Calculated properties

formula & case & method & net atomic charge of phosphorus in the Hirshfeld scheme [e] & Hirshfeld partial charge on each Me ligand [e] & Hirshfeld charge on the trimethylsiloxo ligand [e] \\
\hline
gaseous PMe2(OSiMe3) & name: dimethyl(trimethylsiloxy)phosphine & ωB97X-D3(BJ) & 0.18 & -0.03 & -0.14 \\